Computed values

Formula  Symmetry  Functional  Reflection dip wavelength λ_dip [nm]  Reflectance at the local minimum of the reflection spectrum [%]
Sc5Sn3Se  P63/mcm  r²SCAN  410  41